Crystal	Symmetry	Functional	Magnitude of the N quadrupole coupling constant [MHz]	Highest-frequency N NQR line [MHz]
Zr$_2$N	P4$_2$/mnm	r2SCAN	0.072	0.065